Calculated properties

When ZrFe4Al8 (I4/mmm) is calculated with r²SCAN, the percent change of axes for 1 percent of volume (a) is 0.34 and the percent change of axes for 1 percent of volume (c) is 0.33. We ran r²SCAN on EuFe4Al8 (I4/mmm) and found that its percent change of axes for 1 percent of volume (a) is 0.33 and its percent change of axes for 1 percent of volume (c) is 0.34. When molybdenum triboride (MoB₃) (R-3m) is calculated with r²SCAN, the percent change of axes for 1 percent of volume (a) is 0.28 and the percent change of axes for 1 percent of volume (c) is 0.43. We ran r²SCAN on alpha-gadolinium sesquisulfide and found that its percent change of axes for 1 percent of volume (a) is 0.42, its percent change of axes for 1 percent of volume (b) is 0.25 and its percent change of axes for 1 percent of volume (c) is 0.33. We ran r²SCAN on LaRhAs (I41md) and found that its percent change of axes for 1 percent of volume (a) is 0.42 and its percent change of axes for 1 percent of volume (c) is 0.15. When Lu₄Zr₃O₁₂ (P-1) is calculated with r²SCAN, the percent change of axes for 1 percent of volume (a) is 0.24, the percent change of axes for 1 percent of volume (b) is 0.26 and the percent change of axes for 1 percent of volume (c) is 0.50. We ran r²SCAN on SnGe₃ (P-4m2) and found that its percent change of axes for 1 percent of volume (a) is 0.34 and its percent change of axes for 1 percent of volume (c) is 0.31. When CaFeSi2O6 (C2/c) is calculated with r²SCAN+U, the percent change of axes for 1 percent of volume (a) is 0.31, the percent change of axes for 1 percent of volume (b) is 0.41 and the percent change of axes for 1 percent of volume (c) is 0.38.